DFT results

Formula  Space group  Theory  Remark  mh* (harmonic average over directions) [mₑ]
Zn2Cd3Se4Te  Imm2, No. 44  optPBE-vdW  doubtful: the gap is so narrow that the bands may be inverted  0.536
ZnAu2GeS4  I-4, No. 82  mBJ  -  0.644